PbSi2CGe2 in Imm2 by DFT-PBEsol → density of states N(E) averaged over approximately EF ± 0.2 eV 0.351 states/eV per atom
1T-SiTe2 in P-3m1 by DFT-r2SCAN (remark: doubtful) → density of states N(E) averaged over approximately EF ± 0.2 eV 0.399 states/eV per atom
SrRhGa in P4/nmm by DFT-HSE06 → density of states N(E) averaged over approximately EF ± 0.2 eV 0.159 states/eV per atom, GH 28.92 GPa, E_VRH 68.99 GPa, elastic stiffness c11 116.6 GPa, elastic stiffness c12 38.20 GPa, elastic stiffness c13 18.15 GPa
PtPd2Al in P4/mmm, on the lattice of PtPd2In by DFT-HSE06 → density of states N(E) averaged over approximately EF ± 0.2 eV 0.526 states/eV per atom, Fermi velocity averaged over the Fermi surface 4.840 10⁵ m/s
Zn2Cu in P4/nmm, -1.2% biaxial strain in the (001) plane by HISS → density of states N(E) averaged over approximately EF ± 0.2 eV 0.167 states/eV per atom, elastic strain energy -0.012 meV/atom, average in-plane normal stress (+ tensile, − compressive) -0.167 GPa
CaLaIrCu in Amm2 by MS1 → density of states N(E) averaged over approximately EF ± 0.2 eV 0.563 states/eV per atom, Fermi velocity averaged over the Fermi surface 3.972 10⁵ m/s
MgRuNi2C in P4/mmm by LDA (VWN) → density of states N(E) averaged over approximately EF ± 0.2 eV 0.286 states/eV per atom
Ti4C2GeAl in P-6m2 by DFT (LDA) → density of states N(E) averaged over approximately EF ± 0.2 eV 0.391 states/eV per atom